Within DFT-r2SCAN, Ti:ZrO2 in the antipolar Pbca phase, 6.25 cation% Ti (in-plane cell vectors of the polar phase's (111) plane scaled by -2% biaxial strain, own orientation of lowest energy, one special quasi-random Zr30Ti2O64 cell) (remark: not checked against measurements) is found to have a film energy relative to the polar orthorhombic phase (Pca2_1) film of -16.5 meV per formula unit.